First-principles data

compound, symmetry, case, method, ionization potential (IP) [eV]
BiSnBS4(100), #4, "terminated by half a layer of S over B, from the bulk band edges", HSE06, 6.04
La2Mn2O3Se2(101), #139, "terminated by half a layer of MnO over La, from the bulk band edges", HSE06, 3.72
NiSi64(100), #215, "terminated by 8 Si over 8 Si, 8 Si, 8 Si, 8 Si, 8 Si and 8 Si, from the bulk band edges", HSE06, 5.37
hexagonal perovskite Ba3Cr2WO9(10-12), -, "terminated by half a layer of Ba over BaO2, from the bulk band edges", HSE06, 4.21